{"formula": "Ga2In3Te5", "sg": "C2/m", "case": "neutral Te-on-In antisite defect (site 2 of 2), supercell size: 30 atoms", "xc": "r2SCAN+D3(BJ)-ATM", "mean density of states in a window of roughly ±0.4 eV centred on EF [states/eV per atom]": 0.401}
{"formula": "Zr3NbO", "sg": "Pm-3m", "case": "C substituting for O, 1 in 8", "xc": "r2SCAN+SOC", "mean density of states in a window of roughly ±0.4 eV centred on EF [states/eV per atom]": 0.684}